Computed values

- clean NiSi(010) slab (Miller indices referred to the Pnma cell with b shortest), I atom (bonded to 2 Ni of the surface) of reacted TiI4 (split into I2Ti (on Ni and Si), I (on Si) and I (on Ni)), at a coverage of 0.89/nm²: r2SCAN on r2SCAN+rVV10 geometries (remark: the thin slab distorts; the surface is metastable, as it has a lower form; other products may be lower) Bader atomic charge q(I) in the electronic ground state -0.29 e, Bader charge on I in the core-hole state, including the charge of the hole 0.06 e, ΔN$_{Bader}$ of the adsorbate (core-hole state minus ground state, overestimates charge transfer) 0.74
- pristine Rh(111), I atom (in I3Ti; bonded to Ti, and to Rh of the surface) of reacted TiI4 (split into I3Ti (on Rh) and I (on Rh)), at a coverage of 1.01/nm²: r2SCAN on r2SCAN+rVV10 geometries (remark: other products may be lower) Bader atomic charge q(I) in the electronic ground state -0.41 e, Bader charge on I in the core-hole state, including the charge of the hole 0.00 e, ΔN$_{Bader}$ of the adsorbate (core-hole state minus ground state, overestimates charge transfer) 0.77
- ZnO(0001) (wurtzite, hydroxylated, 5.6 bridging OH/nm²), I atom (in I3Sn; bonded to Sn) of the adsorbed product of the step O-H* + SnI4 → O-SnI3* + HI, at a coverage of 0.92/nm²: r2SCAN on r2SCAN+rVV10 geometries (remark: the slab has an unscreened polarization field; the product may have lower forms) Bader atomic charge q(I) in the electronic ground state -0.34 e